DFT results

r2SCAN predicts that Cd(Hf) in ordered Hf₀.₅Zr₀.₅O₂ in P1̄ (an ordered alloy) (remark: this charge state isn't settled) has a distance from the Cd atom to its nearest neighbour, O (charge +1) of 2.22 Å and a displacement of the Cd atom from the lattice site (charge +1) of 0.25 Å.
HSE06 gives Cd(Ba) in rhombohedral barium metatitanate a distance from the Cd atom to its nearest neighbour, O (charge +4) of 2.28 Å, a displacement of the Cd atom from the lattice site (charge +4) of 0.69 Å, a distance from the Cd atom to its nearest neighbour, O (charge +2) of 2.30 Å, a displacement of the Cd atom from the lattice site (charge +2) of 0.52 Å, a distance from the Cd atom to its nearest neighbour, O (charge 0) of 2.31 Å and a displacement of the Cd atom from the lattice site (charge 0) of 0.57 Å.
HSE06 gives Cd(Nb) in B-diniobium pentoxide a distance from the Cd atom to its nearest neighbour, O (charge +3) of 2.10 Å, a displacement of the Cd atom from the lattice site (charge +3) of 0.16 Å, a distance from the Cd atom to its nearest neighbour, O (charge +2) of 2.11 Å, a displacement of the Cd atom from the lattice site (charge +2) of 0.40 Å, a distance from the Cd atom to its nearest neighbour, O (charge +1) of 2.15 Å and a displacement of the Cd atom from the lattice site (charge +1) of 0.25 Å.
DD-RSH-CAM gives Cd(Si) in zirconium(IV) silicate in I4₁/amd (remark: this charge state isn't settled) a distance from the Cd atom to its nearest neighbour, O (charge +3) of 2.01 Å, a displacement of the Cd atom from the lattice site (charge +3) of 1.79 Å, a distance from the Cd atom to its nearest neighbour, O (charge +1) of 1.97 Å, a displacement of the Cd atom from the lattice site (charge +1) of 1.40 Å, a distance from the Cd atom to its nearest neighbour, O (charge -2) of 2.01 Å and a displacement of the Cd atom from the lattice site (charge -2) of 0.02 Å.